| Compound | Symmetry | Theory | Remark | Incompressibility [GPa] | experimental value |
|---|---|---|---|---|---|
| KYCdN$_{2}$ | P$\bar{4}$m2, no. 115 | r²SCAN | - | 44 | - |
| Ta5NbN6 | P-62m | MACE-MPA-0 (machine-learned potential) | - | 353 | - |
| GaBNP | Pmn2$_{1}$, no. 31 | PET-OMat-S (machine-learned potential) | - | 151 | - |
| In$_{4}$SbP$_{3}$ | P$\bar{4}$3m, no. 215 | LDA | - | 63 | - |
| Y$_{4}$Sb$_{2}$S$_{3}$ | P$\bar{6}$m2, no. 187 | PBEsol | doubtful: differences from other cells or methods may come from unequal k-meshes, smearings or other settings | 65 | - |
| Ge$_{4}$TeS$_{3}$ | R3m, no. 160 | PBEsol | - | 35 | - |
| MnCoFe$_{3}$Ni$_{3}$ | P$\bar{4}$m2, no. 115 | PET-OMat-S (machine-learned potential) | - | 98 | - |
| beta-Ge3N4 | P63/m | PET-OMat-S+D3(BJ) (machine-learned potential) | - | 179 | bulk modulus = 218 GPa (β) |
| HfZrCl$_{8}$ | P2, no. 3 | PET-OMat-S+D3(BJ) (machine-learned potential) | - | 11 | - |
| Cu3Rh | Pm-3m | PET-MAD-S 1.6 (machine-learned potential) | - | 146 | - |
| MgZnSiO$_{4}$ | Imma, no. 74 | PBE | - | 179 | - |
| Hf$_{2}$SnGeO$_{8}$ | Immm, no. 71 | LDA | - | 231 | - |
| CdAuP$_{3}$ | C2/m, no. 12 | SevenNet-l3i5 (machine-learned potential) | - | 63 | - |
| TaNbTe$_{8}$ | P422, no. 89 | PBE | - | 33 | - |
| Ga$_{3}$P$_{3}$H$_{2}$ | R3m, no. 160 | PBE+D3(BJ) | - | 39 | - |
| Zr$_{3}$Cu$_{3}$PdSi$_{2}$ | P$\bar{6}$2m, no. 189 | SevenNet-l3i5 (machine-learned potential) | - | 125 | - |
| Ag2CuAl2 | Immm | PET-MAD-S 1.6 (machine-learned potential) | - | 96 | - |
| Cd$_{4}$ZnS$_{3}$Se$_{2}$ | R3m, no. 160 | MACE-MPA-0 (machine-learned potential) | - | 47 | - |
| In$_{4}$AlPAs$_{4}$ | R3m, no. 160 | PET-MAD-S 1.6 (machine-learned potential) | - | 60 | - |
| MgCdZnO$_{3}$ | P3m1, no. 156 | SevenNet-0 (machine-learned potential) | - | 158 | - |
| TaWMo$_{2}$ | Fm$\bar{3}$m, no. 225 | PBE | - | 256 | - |
| TiCo$_{6}$Si$_{2}$Ge$_{4}$ | P$\bar{6}$m2, no. 187 | PET-OMat-S (machine-learned potential) | - | 180 | - |
| Cs2SnBr2I4 | I4/mmm | SevenNet-l3i5+D3(BJ) (machine-learned potential) | - | 12 | - |
| ZnHfO$_{3}$ | C2/m, no. 12 | SevenNet-l3i5+D3(BJ) (machine-learned potential) | - | 128 | - |